Computed values

Crystal & Space group & System & Theory & Remark & Conduction-band effective mass [mₑ] & measured \\
\hline
InGaO3 & Cm & -2% uniaxial strain along [010] & DFT-PBE & - & 0.18 & - \\
AlN & F-43m & - & DFT (LDA) & - & 0.36 & - \\
TaSbO₅ & Pm & - & DFT-r2SCAN & - & 0.48 & - \\
tetragonal rutile stannic oxide & - & 4.5 GPa & DFT-PBE & - & 0.19 & SnO2 (P42/mnm) at ambient pressure: electron mass = 0.3 m_e (density-of-states) \\
jadeite (NaAlSi2O6) & C2/c & +1.5% biaxial strain in the (001) plane, other dimensions held & mBJ & - & 0.49 & - \\
SnWO₅ & Cm & -0.75% biaxial strain parallel to (001) & DFT-PBEsol & - & 1.69 & - \\
RbLiSO & P3m1 & - & PBE+SOC & - & 0.92 & - \\
BaO₆BrCl & Cc & +2.4% (010) biaxial strain, out-of-plane dimension fixed & PBE+D3 & doubtful & 1.99 & - \\
CsAu₃O₂ & P-3m1 & -2.25% (10-10) biaxial strain, out-of-plane dimension fixed & vdW-DF-cx & doubtful: it relaxed to a cell whose proportions differ from the given one's by over 8% & 0.58 & - \\
ordered Sc₀.₅Ga₀.₅N & P3m1 & keeping the InGaN₂ lattice & DFT-r2SCAN & - & 0.22 & - \\
cesium trichlorocuprate(II) & C222₁ & +1% (001) biaxial strain, out-of-plane dimension fixed & DFT-PBEsol & doubtful & 3.96 & - \\
LaBiAl2O6 & P4/mmm & - & DFT (LDA) & - & 0.42 & - \\